DFT results

DFT-HSE06 run on As on Ga's site near the interface of Al2O3 on As-terminated In0.5Ga0.5As(001), 5.4 Å into the In0.5Ga0.5As from interface 2, the lower As-terminated (001) face of In0.5Ga0.5As against Al2O3, at a site bonded to 4 As (remark: one site in one model; one charge is only metastable; this method missed its lab check; includes rebonding) finished: Franck–Condon (vertical) charge transition level, -1 → 0, above the In0.5Ga0.5As valence band edge = 0.28 eV, relaxation energy after the vertical transition from charge -1 to 0 = 0.83 eV, ΔQ = (Σ m_i ΔR_i²)^½ between charge states 0 and -1 = 16.3 amu^½ Å